DFT results

crystal; space group; case; functional; result
Mn2Mg2S3Te; Cm, no. 8; spins parallel; LDA; total magnetic moment per atom 1.23 μB/atom
InSe; -; sheet, -0.8% uniaxial strain along a shortest lattice vector; vdW-DF-C09; average electron effective mass 0.19 m₀